Simulation summary

rev-vdW-DF2 run on CH2CCHC adsorbed on Al/Cu-terminated θ-CuAl2(101) finished: minimum adsorbate–surface C–Al distance = 1.99 Å, minimum adsorbate–surface C–Cu distance = 2.13 Å, longest carbon-carbon bond length in the adsorbate = 1.44 Å, maximum C–H bond distance in the adsorbate = 1.11 Å
rev-vdW-DF2 run on EtCp adsorbed on Al-terminated NiAl(100) finished: minimum adsorbate–surface C–Al distance = 2.03 Å, longest carbon-carbon bond length in the adsorbate = 1.58 Å
rev-vdW-DF2 run on CHCHCHCHC adsorbed on Al/Cu-terminated η2-CuAl (001) (b < c < a axis convention) finished: minimum adsorbate–surface C–Al distance = 1.94 Å, minimum adsorbate–surface C–Cu distance = 2.16 Å, longest carbon-carbon bond length in the adsorbate = 1.45 Å, maximum C–H bond distance in the adsorbate = 1.10 Å